formula & case & method & remark & fraction of reflected electrons that keep their in-plane wavevector & fraction of electrons reflected into another band \\
\hline
fluorite PtAl2(110) with 16.2 O atoms per nm², deposited at random and annealed & averaged over 2 configurations, surface cell area 148 Å² & r2SCAN meta-GGA & not checked against measurements & 0.29 & 0.53 \\